Within DFT-LDA, delafossite PtCoO2 is found to have a N(E) within ~0.2 eV of E_F of 0.215 states/eV per atom and a mean Fermi velocity ⟨v_F⟩ of 5.225 10⁵ m/s.
WCrSi4 (space group C2/m) was studied in DFT (PBE), where its N(E) within ~0.2 eV of E_F equals 0.119 states/eV per atom.
a (11-20)-oriented Si2CGe surface (space group No. 156) (8.5 Å film) was studied in DFT (PBEsol) (remark: doubtful), where its N(E) within ~0.2 eV of E_F equals 0.173 states/eV per atom.
Within DFT (PBEsol), a (11-20)-oriented ZrWC2 surface (space group No. 187) (7.6 Å film) is found to have a N(E) within ~0.2 eV of E_F of 0.516 states/eV per atom.
a (001)-oriented MnS surface (space group No. 225) (14.9 Å film) was studied in DFT (PBE) (remark: not the ground state), where its N(E) within ~0.2 eV of E_F equals 0.556 states/eV per atom, its spin polarization near the Fermi level equals -24.15 % and its maximum atom-resolved spin moment equals 3.928 μB.
a (001)-oriented Ta2NbSi6 surface (space group No. 21) (19.8 Å film) was studied in DFT (PBEsol), where its N(E) within ~0.2 eV of E_F equals 0.578 states/eV per atom.
A (100)-oriented slab of TiSe (about 10 Å thick, with S for the outermost Se) was studied in vdW-DF2, where its N(E) within ~0.2 eV of E_F equals 0.812 states/eV per atom.
a (010)-oriented ordered Zr0.5Ti0.5Si2 surface (space group No. 38) (7.2 Å film) was studied in RPBE, where its N(E) within ~0.2 eV of E_F equals 0.616 states/eV per atom.
Within DFT (PBEsol), a (001)-oriented Zr2TaC3 surface (space group No. 139) (13.8 Å film) is found to have a N(E) within ~0.2 eV of E_F of 0.192 states/eV per atom.
The (001) surface of RuRh (space group C2/m) (8.2 Å film) was studied in DFT (PBEsol), where its N(E) within ~0.2 eV of E_F equals 1.391 states/eV per atom.
Within rev-vdW-DF2, a sheet of 1T-TaS2 (space group P-3m1) (2 layers) is found to have a N(E) within ~0.2 eV of E_F of 0.513 states/eV per atom.
a (001)-oriented delta-HfN surface (11.3 Å film) was studied in DFT (PBE), where its N(E) within ~0.2 eV of E_F equals 0.311 states/eV per atom.
Within DFT-LDA, PdNiSi2 (space group No. 11) (remark: doubtful: the k-mesh, or the interpolation on it, may be too coarse) is found to have a N(E) within ~0.2 eV of E_F of 0.307 states/eV per atom.
Within DFT (PBEsol), PtPdTe4 (space group C2/m) is found to have a N(E) within ~0.2 eV of E_F of 0.454 states/eV per atom.
a (0001)-oriented α-Bi surface (15.5 Å film) was studied in PBEsol+D3(BJ), where its N(E) within ~0.2 eV of E_F equals 0.150 states/eV per atom.
YbBiSb (space group No. 38) was studied in DFT (PBE) (remark: doubtful), where its N(E) within ~0.2 eV of E_F equals 0.745 states/eV per atom.